Calculations on BaSrHf2O6 (P4/mmm) with WC yield a calculated direct band gap of 3.864 eV.

With PBE0, we obtain for K$_{3}$ClI$_{2}$ (No. 164) (-2.4% biaxial strain in the (11-20) plane) a calculated direct band gap of 5.571 eV.